Formula  Space group  Case  Theory  Result
InCoF6  R-3  neutral In-on-Co antisite, 32-atom cell  DFT (PBEsol)  density of states N(E) averaged over approximately EF ± 0.4 eV 0.365 states/eV per atom; spin polarization near the Fermi level -97.19 %; total spin magnetic moment of the cell 12 μB; maximum local spin moment 3.083 μB
kotulskite (PdTe)  P63/mmc  -  optB88-vdW  density of states N(E) averaged over approximately EF ± 0.4 eV 0.515 states/eV per atom
Mg2Pt9Ni  P4/mmm  -  DFT (r2SCAN)  density of states N(E) averaged over approximately EF ± 0.4 eV 0.945 states/eV per atom
α-Sr2CrO4  I4/mmm  (001) surface, 12.6 Å film  DFT (LDA)  density of states N(E) averaged over approximately EF ± 0.2 eV 0.410 states/eV per atom; spin polarization near the Fermi level 87.34 %; maximum local spin moment 1.589 μB